Computed values

Task: estimate the r2SCAN, over all directions result for Pb3BaO4 [#190].
Answer: electron effective mass 0.40 mₑ

Task: estimate the r2SCAN+rVV10 with the RPA's correction result for the neutral O vacancy in antifluorite lithium oxide.
Answer: RPA-corrected E_f(VX) for the most electronegative element X 7.37 eV

Task: estimate the the study of adsorption in HSE06+D4 (starting from r2SCAN's structures) result for the (110) facet of Al4CuNi3 [#229].
Answer: ΔE_H* (HSE06+D4) -0.45 eV, ΔE_ads(CH3) at the HSE06-D4 level 0.72 eV and difference in adsorption energies (H minus CH3) at the HSE06-D4 level -1.17 eV

Task: estimate the r²SCAN result for Mn3Pd [Pm-3n].
Answer: shear modulus 59 GPa and Young's modulus E 149 GPa